r²SCAN+rVV10 run on Al2Te2S (space group C2) finished: heat of formation = -0.7 eV per atom